DFT results

[transition-state theory on optB88-vdW//r²SCAN+rVV10] dried a-SiO₂ with strained, exposed Si sites and 1.4 free OH/nm², reaction HfCl4 → HfCl3* + Cl* (opening one of the surface's Si-O bonds), 1.45 nm² slab cell, gas phase at 10 Pa (remark: r2SCAN+rVV10 missed its lab check on sticking probabilities; a higher saddle may lie on the way; one patch of a glass that a learned potential made; the slab has a lower form): log10 of the net rate per site in s⁻¹, ignoring competing reactions (150 °C) = 4.2, log10 of the net rate per site in s⁻¹, ignoring competing reactions (250 °C) = 4.1, log10 of the net rate per site in s⁻¹, ignoring competing reactions (350 °C) = 4.1, log10 of the net rate per site in s⁻¹, ignoring competing reactions (450 °C) = 4.0
[optB88-vdW//r²SCAN+rVV10] amorphous Ta₂O₅ with 4.7 OH/nm², reaction C2H5O* + H2O → EtOH + OH* at a full inhibitor layer of ethanol (bound by EtOH + OH* → C2H5O* + H2O; 4.7 per nm²), surface cell area 1.27 nm² (remark: r2SCAN+rVV10 missed its lab check on layers' densities and losses; one patch of a glass that a learned potential made; the slab has a lower form): activation barrier (from the adsorbed state) = 0.66 eV, transition-state energy (relative to the separated reactants) = -0.01 eV, reaction energy (from the separated reactants to the adsorbed products) = -0.26 eV, reaction energy (from the separated reactants to the separated products) = 0.42 eV, desorption energy of the gaseous product = 0.68 eV
[transition-state theory on optB88-vdW//r²SCAN+rVV10] 0.25 ML O(hcp)/Ru(0001) in the (2×2) phase, MoO2Cl2 adsorbed on a full inhibitor layer of (dimethylamino)trimethylsilane (bound by SiMe3(NMe2) → SiC3H9* + C2H6N*; 1.1 per nm²), less one molecule per cell,, 1.76 nm² slab cell, gas phase at 10 Pa (remark: not checked against measurements; with estimated vibrations): log10 of the equilibrium fractional coverage by the intact molecule, ignoring reactions (400 °C) = 0.0
[r²SCAN+rVV10] TiN (100), bare, reaction Hf(MeCp)2Me2 → C14H19Hf* + H* (by C-H scission, with the H going to the surface's N; Hf(MeCp)2Me2 = dimethylbis(methylcyclopentadienyl)hafnium), surface cell area 1.78 nm²: Bader charge of the reacting Ti atom at the transition state = 1.86 e, Bader charge of the reacting N atom at the transition state = -1.74 e, Bader charge of the reacting C atom at the transition state = -0.50 e, Bader charge of the reacting H atom at the transition state = 0.34 e
[transition-state theory on r²SCAN+rVV10] hydroxyl-covered hexagonal La₂O₃(0001) (OH coverage 10.0 nm⁻²), reaction [C4H9S]* + Ru(EtCp)2 → EtCp* + [C4H9S]Ru(EtCp) (Ru(EtCp)2 = bis(ethylcyclopentadienyl)ruthenium) at a full inhibitor layer of butanethiol (bound by BuSH + OH* → C4H9S* + H2O; 5.8 per nm²), 1.20 nm² slab cell, gas phase at 10 Pa (remark: not checked against measurements; crowded by its periodic images; from a constrained structure, not a true saddle; the final products' energy is unknown; the slab has a lower form; the surface has many forms, and lower ones may exist; with estimated vibrations): log10 of the net rate per site in s⁻¹, ignoring competing reactions (150 °C) = -120.9, log10 of the net rate per site in s⁻¹, ignoring competing reactions (250 °C) = -98.1, log10 of the net rate per site in s⁻¹, ignoring competing reactions (350 °C) = -82.6
[transition-state theory on rev-vdW-DF2//r²SCAN+rVV10] bare W(110), reaction CH3SO3* → CH3* + SO2* + O* at a full inhibitor layer of methanesulfonic acid (bound by MeSO3H → CH3SO3* + ½ H2; 6.1 per nm²), 1.48 nm² cell (remark: r2SCAN+rVV10 missed its lab check on layers' densities and losses; faster ways of decomposing weren't searched; other bonds change too; the product can fall back, so it assumes a further step that takes 1 s; the products may lie far above their lowest places; with estimated vibrations): log10 of the net rate per site in s⁻¹, ignoring competing reactions (150 °C) = -9.2, log10 of the net rate per site in s⁻¹, ignoring competing reactions (250 °C) = -7.4, log10 of the net rate per site in s⁻¹, ignoring competing reactions (350 °C) = -6.1, log10 of the net rate per site in s⁻¹, ignoring competing reactions (450 °C) = -5.2
[rev-vdW-DF2//r²SCAN+rVV10] bare Mo(110), reaction InCp → In* + C5H5* (InCp = (cyclopentadienyl)indium) at a full inhibitor layer of butanethiol (bound by BuSH → C4H9S* + ½ H2; 5.9 per nm²), 1.54 nm² cell (remark: not checked against measurements; a higher saddle may lie on the way; from a constrained structure, not a true saddle; other bonds change too; the inhibitors move aside, over an unknown barrier; the top may be a constrained point on the way into the layer): transition-state energy (relative to the separated reactants) = 2.23 eV, shift of the transition-state energy by the inhibitor (inhibited less uninhibited surface, each at its best site) = 4.53 eV
[RPBE//r²SCAN+rVV10] bare cobalt(0001), reaction C2H3O2* + H2O → AcOH + OH* at a full inhibitor layer of acetic acid (bound by AcOH → C2H3O2* + ½ H2; 6.8 per nm²), surface cell area 1.47 nm² (remark: r2SCAN+rVV10 missed its lab check on layers' densities and losses; from a constrained structure, not a true saddle): activation barrier (from the adsorbed state) = 0.46 eV, transition-state energy (relative to the separated reactants) = 0.68 eV
[optB88-vdW//r²SCAN+rVV10] amorphous HfO2 with 6.7 OH per nm², Ge2H6 adsorbed, 1.19 nm² cell (remark: not checked against measurements; one patch of a glass that a learned potential made): molecular adsorption energy (negative if bound) = -0.69 eV
[optB88-vdW//r²SCAN+rVV10] Si(100)-(2×1), with one NH2 and one H on each dimer, and every NH2 on the same side of the row, reaction Ru(tmm)(CO)3 → Ru(tmm)(CO)2* + CO (Ru(tmm)(CO)3 = tricarbonyl(trimethylenemethane)ruthenium), 1.18 nm² cell (remark: not checked against measurements): reaction energy (from the separated reactants to the adsorbed products) = 0.23 eV, reaction energy (from the separated reactants to the separated products) = 0.47 eV, desorption energy of the gaseous product = 0.24 eV
[transition-state theory on HSE06-D3(BJ)//r²SCAN+rVV10] a-Si₃N₄ with 4.3 NH₂/nm² and 4.3 NH/nm², bis(ethylcyclopentadienyl)ruthenium adsorbed on a full inhibitor layer of (3-aminopropyl)triethoxysilane (bound by APTES → SiC9H22NO3* + H*; 1.7 per nm²), 1.16 nm² slab cell, gas phase at 10 Pa (remark: not checked against measurements; one patch of a glass that a learned potential made; the reference layer relaxed to a lower form; the slab has a lower form; with estimated vibrations): log10 of the equilibrium fractional coverage by the intact molecule, ignoring reactions (250 °C) = -6.5
[transition-state theory on rev-vdW-DF2//r²SCAN+rVV10] clean (001) surface of C54-type TiSi₂, H2 adsorbed on a full inhibitor layer of butylphosphonic acid (bound by BuPO3H2 → PC4H10O3* + H*; 3.8 per nm²), 1.57 nm² slab cell, gas phase at 10 Pa (remark: r2SCAN+rVV10 missed its lab check on layers' densities and losses; may be too slow, as its settled product isn't used; the slab has a lower form): log10 of the equilibrium fractional coverage by the intact molecule, ignoring reactions (250 °C) = -9.1